{"compound": "hcp Ir", "space_group": "P6_3/mmc", "system": "substitutional platinum dopant, substitution level 1/36", "method": "DFT-PBEsol", "lattice constant a [Å]": 2.721, "lattice constant c [Å]": 4.420, "mean distance from the doped site to its 12 nearest neighbours [Å]": 2.735, "change in volume per atom [%]": 0.186}
{"compound": "sodium aluminum germanide (NaAlGe)", "space_group": "P4/nmm", "method": "DFT-PBEsol", "lattice constant a [Å]": 4.145, "lattice constant c [Å]": 7.362, "density [g/cm³]": 3.219, "mean distance to the nearest neighbour [Å]": 2.778, "shortest distance between two atoms [Å]": 2.608, "measured": "a = 4.163, c = 7.415 Å (anti-PbFCl type, single crystal, single-crystal XRD)"}
{"compound": "TaNbCN", "space_group": "P3m1", "system": "sulfur replacing carbon, substitution level 1/9", "method": "DFT-PBEsol", "lattice constant a [Å]": 2.991, "lattice constant c [Å]": 5.755, "mean distance from the doped site to its 6 nearest neighbours [Å]": 2.348, "change in volume per atom [%]": 1.929}
{"compound": "tungsten molybdenum chromium nitride (WMo2CrN4)", "space_group": "P3m1", "method": "DFT-PBE", "remark": "doubtful", "lattice constant a [Å]": 2.818, "lattice constant c [Å]": 11.22}
{"compound": "intermetallic RuRhAl2", "space_group": "P4/mmm", "method": "DFT-PBEsol", "lattice constant a [Å]": 4.196, "lattice constant c [Å]": 2.981}
{"compound": "AsP", "space_group": "R3m", "method": "DFT-PBEsol", "lattice constant a [Å]": 3.633, "lattice constant c [Å]": 9.641, "density [g/cm³]": 4.788, "mean distance to the nearest neighbour [Å]": 2.429, "shortest distance between two atoms [Å]": 2.429}
{"compound": "intermetallic TaRu2Al", "space_group": "P4/mmm", "system": "molybdenum replacing tantalum, substitution level 1/8", "method": "DFT-PBE", "lattice constant a [Å]": 3.105, "lattice constant c [Å]": 6.110, "mean distance from the doped site to its 8 nearest neighbours [Å]": 2.700, "change in volume per atom [%]": -0.557}
{"compound": "CsSi", "space_group": "I41/acd", "system": "K substituting for Cs (12-fold site), 1 in 16", "method": "DFT-PBEsol", "lattice constant a [Å]": 11.16, "lattice constant c [Å]": 18.18, "mean distance from the doped site to its 12 nearest neighbours [Å]": 3.755, "change in volume per atom [%]": -0.964}
{"compound": "Ge2SSe", "system": "sheet", "method": "DFT-PBEsol", "lattice constant a [Å]": 3.848, "lattice constant b [Å]": 4.038, "height between the outermost atoms [Å]": 2.497}
{"compound": "ordered Ga0.5Al0.5", "space_group": "Pm", "method": "DFT-PBEsol", "lattice constant a [Å]": 4.955, "lattice constant b [Å]": 2.882, "lattice constant c [Å]": 9.592, "density [g/cm³]": 4.797, "mean distance to the nearest neighbour [Å]": 2.836, "β of the conventional cell [°]": 102.2}
{"compound": "intermetallic WMo2", "space_group": "P-3m1", "system": "+1.2% biaxial epitaxial strain on (0001), i.e. {111} referred to the cubic parent cell", "method": "DFT-PBEsol", "lattice constant a [Å]": 4.493, "lattice constant c [Å]": 2.693}
{"compound": "Ga6AsSb5", "space_group": "Pm", "method": "DFT-PBEsol", "lattice constant a [Å]": 7.391, "lattice constant b [Å]": 4.279, "lattice constant c [Å]": 10.45}
{"compound": "thorium rhenium boride (ThReB4)", "space_group": "Cmmm", "system": "tungsten replacing rhenium, substitution level 1/4", "method": "DFT (r2SCAN)", "lattice constant a [Å]": 7.480, "lattice constant b [Å]": 9.585, "lattice constant c [Å]": 3.753, "mean distance from the doped site to its 11 nearest neighbours [Å]": 2.441, "change in volume per atom [%]": 0.545}
{"compound": "KH2PO3Te", "space_group": "Cm", "system": "Ge substituting for P, 1 in 4", "method": "DFT (r2SCAN)", "lattice constant a [Å]": 6.679, "lattice constant b [Å]": 6.457, "lattice constant c [Å]": 6.563, "mean distance from the doped site to its 3 nearest neighbours [Å]": 1.797, "change in volume per atom [%]": 2.105}
{"compound": "CoPd", "space_group": "P3m1", "system": "Fe substituting for Co (site 1 of 4), 25% Fe", "method": "DFT-PBEsol", "lattice constant a [Å]": 2.652, "lattice constant c [Å]": 16.86, "mean distance from the doped site to its 12 nearest neighbours [Å]": 2.640, "change in volume per atom [%]": 0.923}
{"compound": "bismuth telluride (Bi2Te3)", "space_group": "R-3m", "method": "PBE+D3(BJ)", "lattice constant a [Å]": 4.390, "lattice constant c [Å]": 30.25, "density [g/cm³]": 7.902, "mean distance to the nearest neighbour [Å]": 3.102, "mean distance from Te to its 3 nearest neighbours [Å]": 3.125, "measured": "a = 4.383, c = 30.487 Å (hexagonal), density 7.7 g/cm³ (rhombohedral, 293 K)"}